According to r²SCAN, substitutional yttrium on the lanthanum site (site 2 of 2) in cubic lanthanum sesquioxide in Ia3̄ (1 of 16 replaced) has a substitution energy of -0.31 eV.
According to LDA, S-MgCuAl₂ has a density of states within about 0.2 eV of the Fermi level of 0.278 states/eV per atom.
At the PBE level, substitutional indium on the tin site in tetragonal SnSi₂Ge₃ in I4̄m2 (1 of 5 replaced) shows a substitution energy of 0.41 eV.
At the PBEsol level, the (11-20) surface of SiC in P63/mmc (7.1 Å film) shows a work function of 5.38 eV. When SiC (phase not stated) is measured, the work function is 3.5 eV (apparent (Richardson) work function, thermionic emission).
At the LDA level, a (112̄0)-oriented rhombohedral ZrVWC₂ surface in R3m (9.3 Å thick) shows a density of states within about 0.2 eV of the Fermi level of 0.680 states/eV per atom.
At the HSE03 level, a 2D form of InTe (indium(II) telluride) shows an ionization potential of 5.38 eV.
According to LDA, trigonal Sc₅InN₆ in P3̄m1 has a lattice constant a of 3.167 Å and a lattice constant c of 15.40 Å.
At the PET-OMat-S (machine-learned potential) level, neutral copper at an interstitial site in tetragonal Zr₃N₄ (trizirconium tetranitride) in I4₁/amd (28-atom simulation cell, N-rich chemical potentials) shows a formation energy of 2.29 eV.